Computed values

Within DFT (PBEsol), monoclinic TiTaSi2 (space group P2/m, monoclinic) is found to have a ΔHf of -0.27 eV per atom.

monoclinic In2Al2N3P (space group Cm, monoclinic) was studied in DFT (r2SCAN), where its ΔHf equals -0.57 eV per atom.

Within hybrid DFT (HSE06), orthorhombic Sn3Ge5 (space group Amm2, orthorhombic) is found to have a ΔHf of 0.07 eV per atom.

monoclinic HfRuTi2N2 (space group Pm, monoclinic) was studied in WC (remark: doubtful: it includes the strain energy of another functional's geometry), where its ΔHf equals -1.07 eV per atom.

MoSi2-type Zr2Pd was studied in DFT (r2SCAN), where its ΔHf equals -0.50 eV per atom.

cubic ZrFe4Pd (space group F-43m, cubic) was studied in DFT (PBEsol), where its ΔHf equals -0.22 eV per atom.

Within AM05, tetragonal In4AuCu (space group I422, tetragonal) is found to have a ΔHf of -0.09 eV per atom.

monoclinic Hg2Ge2Sb3As (space group C2, monoclinic) was studied in hybrid DFT (HSE06), where its ΔHf equals 0.03 eV per atom.